GeSi3 in P3m1 by AM05 → hole effective mass mh* harmonically averaged over directions 0.206 m_e
Mg3ZnO4 in P3m1, +1.5% biaxial strain in the (11-20) plane by DFT (PBE) → hole effective mass mh* harmonically averaged over directions 0.992 m_e
α-N4Si3, [1-100]–[0001] shear strain: +3% by DFT (PBE) (remark: doubtful) → hole effective mass mh* harmonically averaged over directions 1.418 m_e
titanium oxide TiO2 in P4_2/mnm, lattice fixed to that of SnO2 by DFT (PBEsol) → hole effective mass mh* harmonically averaged over directions 2.550 m_e [observed: unstrained TiO2 (anatase, I41/amd): hole mass 0.8 m_e]
gallium aluminum phosphide Ga5AlP6 in Cm, -2% (001) biaxial strain by DFT (PBE) → hole effective mass mh* harmonically averaged over directions 0.251 m_e
tin tungsten oxide SnWO5 in Cm, +0.75% (001) biaxial strain by DFT (PBEsol) (remark: doubtful) → hole effective mass mh* harmonically averaged over directions 5.619 m_e
CdZnW2O8 in P2, +3% biaxial strain in the (100) plane by mBJ (remark: doubtful) → hole effective mass mh* harmonically averaged over directions 1.397 m_e
tungsten molybdenum telluride W3MoTe8 in P-6m2, +3% (0001) biaxial strain by DFT-LDA → hole effective mass mh* harmonically averaged over directions 1.016 m_e
barium zirconium tin oxide Ba2ZrSnO6 in P4/mmm, -3% uniaxial strain parallel to [001] by DFT (PBEsol) (remark: doubtful) → hole effective mass mh* harmonically averaged over directions 1.073 m_e
zinc gallium scandium oxide Zn2GaSc3O8 in Cm, lattice fixed to that of Zn2GaAl3O8 by DFT (PBEsol) → hole effective mass mh* harmonically averaged over directions 1.213 m_e
zirconium tin selenide ZrSnSe4 in I-4 by DFT-LDA (remark: doubtful) → hole effective mass mh* harmonically averaged over directions 0.602 m_e
Ge2SSe3Sn2 in Pm by rev-vdW-DF2 → hole effective mass mh* harmonically averaged over directions 0.314 m_e
HfO4Si in P-6m2 by r2SCAN meta-GGA (remark: doubtful) → hole effective mass mh* harmonically averaged over directions 2.129 m_e
příbramite (CuSbSe2) in Pnma, +3% (001) biaxial strain, out-of-plane dimension fixed by DFT (PBE) → hole effective mass mh* harmonically averaged over directions 1.842 m_e, strain energy per atom 11.19 meV atom⁻¹, average in-plane stress (tensile positive) 2.412 GPa
AlAsO4 in I-4, -0.8% (001) biaxial strain by DFT (PBEsol) (remark: doubtful) → hole effective mass mh* harmonically averaged over directions 6.223 m_e
barium calcium titanium oxide BaCaTi2O6 in P4/mmm, lattice fixed to that of BaCaHf2O6 by r2SCAN meta-GGA (remark: doubtful) → hole effective mass mh* harmonically averaged over directions 1.346 m_e
MgCdS2 in R-3m, +1.5% biaxial strain in the (0001) plane by DFT (PBEsol) → hole effective mass mh* harmonically averaged over directions 0.686 m_e
cadmium fluoride CdF2, 2D sheet by DFT-LDA (remark: doubtful) → hole effective mass mh* harmonically averaged over directions 1.655 m_e
Mo2SSe2Te5W2 in Cm, +2.4% (100) biaxial strain by SCAN → hole effective mass mh* harmonically averaged over directions 1.088 m_e
scandium bismuth iron oxide ScBi2FeO6 in R3, +2% (0001) biaxial strain by PBEsol+U → hole effective mass mh* harmonically averaged over directions 1.291 m_e, largest local spin magnetic moment μ_spin 4.200 μB, strain energy per atom 9.676 meV atom⁻¹, average in-plane stress (tensile positive) 5.892 GPa
scandium gallium aluminum oxide ScGa2AlO6 in R3 by MS2 (remark: doubtful) → hole effective mass mh* harmonically averaged over directions 2.118 m_e
zirconium hafnium titanium oxide Zr2HfTiO8 in Immm, +1.6% (001) biaxial strain by DFT (PBEsol) → hole effective mass mh* harmonically averaged over directions 1.999 m_e, strain energy per atom 10.45 meV atom⁻¹, average in-plane stress (tensile positive) 8.766 GPa
InGaN2 in Cm, -1.5% uniaxial strain along [001] by DFT (PBEsol) → hole effective mass mh* harmonically averaged over directions 0.183 m_e, strain energy per atom 1.961 meV atom⁻¹, applied uniaxial stress (σ > 0 for tension) -3.038 GPa
Mo4Se7Te in Cm, -1% uniaxial strain parallel to [001] by rev-vdW-DF2 → hole effective mass mh* harmonically averaged over directions 1.154 m_e, strain energy per atom 1.109 meV atom⁻¹, applied uniaxial stress (σ > 0 for tension) -1.608 GPa
potassium scandium tin oxide KScSn2O6 in Amm2, at 10 GPa by r2SCAN meta-GGA → hole effective mass mh* harmonically averaged over directions 1.575 m_e
W3MoS8 in Imm2, -3% uniaxial strain along [100], other dimensions held by PBE+D3(BJ) → hole effective mass mh* harmonically averaged over directions 0.710 m_e, strain energy per atom 13.46 meV atom⁻¹, applied uniaxial stress (σ > 0 for tension) -8.414 GPa
Zn2SiO4 in I-42d, +2.4% uniaxial strain along [001] by DFT (PBE) (remark: doubtful) → hole effective mass mh* harmonically averaged over directions 2.719 m_e
chalcopyrite BeN2Si, +1.6% uniaxial strain parallel to [001] by DFT (PBE) → hole effective mass mh* harmonically averaged over directions 0.854 m_e
Ge2Pt3SiTi3 in I-4m2 by DFT (PBE) → hole effective mass mh* harmonically averaged over directions 0.682 m_e
magnesium zinc oxide MgZnO2 in P3m1, +3% (0001) biaxial strain by DFT-LDA → hole effective mass mh* harmonically averaged over directions 0.696 m_e
indium aluminum oxide InAl3O6 in R3 by DFT-LDA → hole effective mass mh* harmonically averaged over directions 2.066 m_e
Se in P3121 by DFT-LDA (remark: doubtful: the gap is so narrow that the bands may be inverted) → hole effective mass mh* harmonically averaged over directions 0.141 m_e [observed: hole mass 1.4 m_e (trigonal, density-of-states)]